Computed values

Task: estimate the rMS-RPBEl result for the (11-20) surface of AuInBi [P63mc] (4.5 Å film).
Answer: density of states within about 0.2 eV of the Fermi level 0.704 states/eV per atom

Q: What does AM05 give for a tungsten-on-silver substitution (WAg) in 2H delafossite silver aluminium oxide (1/8 substitution) (remark: doubtful: it includes the strain energy of another functional's geometry)?
A: The substitution energy is 2.87 eV.

Q: What does LDA+U give for VNbO<sub>4</sub> [No. 15]?
A: The calculated widest gap near the Fermi level is 0.715 eV and the calculated gap between filled and empty levels is 0.715 eV.

Q: What does rVV10 give for a rhodium-on-germanium substitution (RhGe) in orthorhombic germanium(II) selenide (1/16 substitution)?
A: The lattice constant a is 10.84 Å, the lattice constant b is 3.878 Å, the lattice constant c is 4.658 Å, the mean distance from the doped site to its 3 nearest neighbours is 2.567 Å and the change in volume per atom is -2.480 %.

Q: What does DFT-HSE06 give for a gadolinium-on-zirconium substitution (GdZr) in cubic trizirconium tetranitride (1/12 substitution) (remark: doubtful)?
A: The net spin moment of the cell is 6.75 μB and the largest spin moment on one atom is 6.928 μB.

Q: What does TM give for Ba<sub>2</sub>Mn<sub>3</sub>As<sub>2</sub>O<sub>2</sub> [No. 139] (remark: not the ground state)?
A: The magnetic moment is 0.83 μB/atom.

Q: What does r2SCAN+SOC give for Cs2TaBrCl3I2 [Fmm2]?
A: The volume is 36.9 Å³/atom.

Q: What does mTASK give for a silver-on-copper substitution (AgCu) in BaPdCuSi [No. 160] (25% Ag doping)?
A: The density of states within about 0.4 eV of the Fermi level is 0.339 states/eV per atom.

Q: What does r2SCAN+rVV10 give for Nb<sub>2</sub>Mo<sub>2</sub>CN<sub>3</sub> [No. 10]?
A: The formation energy is -0.84 eV/atom.

Q: What does DFT (LDA) give for Fe substituting for Co (site 2 of 2) in RhCo2Ni3Al6 [Amm2] (1 in 4)?
A: The density of states within about 0.4 eV of the Fermi level is 0.482 states/eV per atom.

Task: estimate the r2SCAN+SOC result for neutral xenon in an interstitial position (Xe<sub>i</sub>) in ditungsten nitride [No. 194] (24 atoms/cell).
Answer: density of states within about 0.4 eV of the Fermi level 0.361 states/eV per atom

Q: What does PET-OMat-S (machine-learned potential) give for Fe<sub>6</sub>Cr<sub>2</sub>MoMn<sub>3</sub> [No. 71]?
A: The formation energy is 0.09 eV/atom.

Task: estimate the DFT-r2SCAN result for AgCdGaTe<sub>3</sub> (010) [No. 8] (t<sub>film</sub> = 8.9 Å).
Answer: surface energy 0.23 J/m2

Task: estimate the DFT (LDA) result for a beryllium-on-gallium substitution (BeGa) in wurtzite gallium mononitride [No. 186] (1/18 substitution) (remark: doubtful: it includes the strain energy of another functional's geometry).
Answer: substitution energy 1.16 eV

Q: What does DFT-r2SCAN give for Ge<sub>2</sub>Si<sub>5</sub>C (010) [No. 8] (t<sub>film</sub> = 9.2 Å)?
A: The surface energy is 0.98 J/m2.

Task: estimate the DFT-r2SCAN result for Ti<sub>3</sub>Nb<sub>2</sub>MoSi<sub>2</sub> [No. 5].
Answer: calculated band gap 0.00 eV

Task: estimate the SCAN+rVV10 result for the (010) surface of ZrTiTe3 [P21/m] (7.6 Å film).
Answer: ionization potential 4.74 eV

Task: estimate the DFT-PBEsol result for neutral antisite magnesium on the silver sublattice (MgAg) in BaMg<sub>2</sub>Ag<sub>4</sub> [No. 139] (relative to the pure elements, supercell of 28 atoms).
Answer: formation energy 0.21 eV

Task: estimate the DFT-r2SCAN result for Pb<sub>8</sub>S<sub>3</sub>Se<sub>3</sub>Te<sub>2</sub> [No. 6].
Answer: lattice constant a 7.561 Å, lattice constant b 4.376 Å and lattice constant c 14.54 Å

Q: What does DFT-PBEsol give for the (010) surface of GdRu2B2 [Fddd] (8.9 Å film)?
A: The work function is 4.18 eV.

Q: What does SG4 give for the (11-20) surface of BaNiF6 [R-3m] (7.3 Å film)?
A: The ionization potential is 8.29 eV.

Task: estimate the DFT-r2SCAN result for neutral nitrogen in an interstitial position (N<sub>i</sub>) in Ir<sub>3</sub>InAl<sub>2</sub> [No. 123] (relative to the pure elements, supercell of 24 atoms).
Answer: formation energy 2.95 eV

Q: What does PET-MAD-S 1.6 (machine-learned potential) give for Mg<sub>3</sub>Zn<sub>2</sub>SSe<sub>4</sub> [No. 5]?
A: The bulk modulus is 55 GPa.

Q: What does PBEsol+SOC give for TaMn<sub>2</sub>Co<sub>3</sub> (010) [No. 65] (t<sub>film</sub> = 6.2 Å)?
A: The surface energy is 2.56 J/m2.